Calculated properties

Q: What does r²SCAN give for GaAlSi2As2 in P3m1, No. 156?
A: The elastic shear modulus is 52 GPa and the Young modulus is 129 GPa.

Q: What does r²SCAN give for chromium diantimonide (CrSb$_2$) in C2/c?
A: The elastic shear modulus is 26 GPa and the Young modulus is 65 GPa.

Q: What does r2SCAN+rVV10 give for AlSi4C4N in Pmn21?
A: The elastic shear modulus is 185 GPa and the Young modulus is 435 GPa.

Task: estimate the GGA-PBEsol result for Lu$_3$HfN$_4$ in Pm-3m.
Answer: elastic shear modulus 170 GPa and Young modulus 402 GPa

Q: What does r²SCAN give for AlWSi$_2$ON$_4$F in R3m?
A: The elastic shear modulus is 55 GPa and the Young modulus is 137 GPa.

Task: estimate the r2SCAN+D4 result for TaSiTe in P4/nmm.
Answer: elastic shear modulus 33 GPa and Young modulus 82 GPa

Task: estimate the r²SCAN result for gallium orthovanadate (GaVO$_4$) in P2/c.
Answer: elastic shear modulus 13 GPa and Young modulus 29 GPa

Q: What does r2SCAN+U give for Ca$_2$Cu$_3$O$_4$Cl$_2$ in I4/mmm?
A: The elastic shear modulus is 34 GPa and the Young modulus is 88 GPa.

Q: What does GGA-PBEsol give for Ir$_2$B in P6$_3$/mmc?
A: The elastic shear modulus is 93 GPa and the Young modulus is 255 GPa.

Q: What does r2SCAN+rVV10 give for C$_{22}$H$_3$ in P-1?
A: The elastic shear modulus is 103 GPa and the Young modulus is 247 GPa.

Q: What does r²SCAN give for Li$_4$MoO$_5$ in P-1?
A: The elastic shear modulus is 57 GPa and the Young modulus is 141 GPa.

Q: What does r²SCAN give for Lu$_3$HfPt$_4$Sn$_4$ in P-43m?
A: The elastic shear modulus is 45 GPa and the Young modulus is 120 GPa.

Task: estimate the r²SCAN result for Lu2Sc2C3 in I213.
Answer: elastic shear modulus 49 GPa and Young modulus 126 GPa

Task: estimate the r²SCAN result for ScGaO$_3$ in R3c.
Answer: elastic shear modulus 83 GPa and Young modulus 219 GPa

Q: What does r2SCAN+U give for iron monoxide (FeO) in I-4m2?
A: The elastic shear modulus is 29 GPa and the Young modulus is 80 GPa.
Measurements on FeO (cubic, Fm-3m) find a shear modulus of 46.8 GPa (single crystal, isotropic average from single-crystal constants, nonstoichiometric wüstite, zero-pressure value of linear fit, GHz ultrasonic interferometry).

Q: What does GGA-PBEsol give for Zr2Mo2SiC3 in P63/mmc?
A: The elastic shear modulus is 155 GPa and the Young modulus is 385 GPa.

Task: estimate the r²SCAN result for In$_2$GaAlSiTe$_4$ in P1.
Answer: elastic shear modulus 20 GPa and Young modulus 50 GPa

Task: estimate the GGA-PBEsol result for TiAu$_3$ in Pmmn.
Answer: elastic shear modulus 57 GPa and Young modulus 155 GPa

Q: What does r²SCAN give for Ag$_2$HgGeS$_4$ in I-4?
A: The elastic shear modulus is 14 GPa and the Young modulus is 40 GPa.

Q: What does r²SCAN give for Au2TlSb in P-6m2?
A: The elastic shear modulus is 19 GPa and the Young modulus is 52 GPa.

Q: What does r²SCAN give for K2SrBeI4Br2 in Cmc21?
A: The elastic shear modulus is 5 GPa and the Young modulus is 13 GPa.

Q: What does r2SCAN+U give for Gd$_2$CuMnO$_6$ in P2$_1$/c?
A: The elastic shear modulus is 77 GPa and the Young modulus is 200 GPa.

Task: estimate the r2SCAN+U result for RaCu$_2$O$_4$ in P4/mnc.
Answer: elastic shear modulus 24 GPa and Young modulus 62 GPa

Q: What does GGA-PBEsol give for Hf$_3$ZrO$_8$ in P-42m?
A: The elastic shear modulus is 69 GPa and the Young modulus is 185 GPa.